{"formula": "monoclinic hafnium(IV) oxide", "sg": "P21/c", "case": "pair made of a Ca-for-Hf substitution and a W-for-Hf substitution (Ca_Hf–W_Hf), charge -1, spin 1/2, about C1 symmetry, nucleus: Hf with 7 O at 2.04 to 2.23 Å, 3.41 Å from the atom with the most spin", "xc": "PBEsol on HSE06 geometries", "remark": "hardly checked against measurements for such a metal; the isotropic part lacks core polarization", "Hf-177 isotropic HFCC [MHz]": 29.5, "¹⁷⁷Hf anisotropic hyperfine parameter b (A∥ = a + 2b) [MHz]": 0.92}